Calculated properties

Calculations on bromine replacing oxygen (Br_O) in ordered Mg₀.₅Zn₀.₅O [Pmc2₁, no. 26] (ordered alloy, lattice site 2a, coordination shell Mg ×2, Zn ×2 at avg. 1.98 Å) with r2SCAN yield a Q_Bader(Br), q = +1 of -0.70 e.
Calculations on bromine replacing phosphorus (Br_P) in ordered Ga₀.₂₅Al₀.₇₅P [P4̄3m, no. 215] (ordered alloy) with r2SCAN (remark: this charge state isn't settled) yield a Q_Bader(Br), q = +2 of -0.83 e and a Q_Bader(Br), q = 0 of -0.89 e.